Q: What does r²SCAN with HSE06 band edges give for a vacancy on the Al sublattice in ordered Ga₀.₇₅Al₀.₂₅N (space group #8) (in the growth regime where the defect forms most readily)?
A: The midgap formation energy is 6.98 eV.

Q: What does r²SCAN with HSE06 band edges give for a vacancy on the F sublattice in Ba1 F6 Sn1 (space group #148) (in the growth regime where the defect forms most readily)?
A: The midgap formation energy is 0.09 eV.